Within r2SCAN meta-GGA, hexagonal Y2SrSi6 (P6/mmm) is found to have a V/N of 20.1 Å3/atom.
Within r2SCAN meta-GGA, monoclinic Ti8Ge2Sb (C2/m) is found to have a V/N of 16.9 Å3/atom.
EuIrTlH6 (F-43m) was studied in r2SCAN meta-GGA, where its V/N equals 12.9 Å3/atom.
Within r2SCAN meta-GGA, orthorhombic Au5Ag (Cmmm) is found to have a V/N of 17.5 Å3/atom.